{"formula": "Sn₄PbGeS₂Te₄", "sg": "No. 8", "xc": "r2SCAN", "remark": "doubtful: this method may have relaxed the cell to another structure than the given one", "ΔH_mix relative to Sn₂GeSTe₂ (P3m1) and Sn₂PbSTe₂ (P3m1) [meV per atom]": -6.060}